crystal; symmetry; theory; remark; ω_max(Γ) [cm-1]
rhombohedral Ba2BiSbO6; -; PBEsol; without LO-TO splitting; 656
EuLa2Ga3; P4/mmm; HSE06; without LO-TO splitting; 123
Pb3CdS2Se2; R-3m; PBEsol; without LO-TO splitting; 231
InAl3As3Bi; P3m1, trigonal; BEEF-vdW; without LO-TO splitting; 342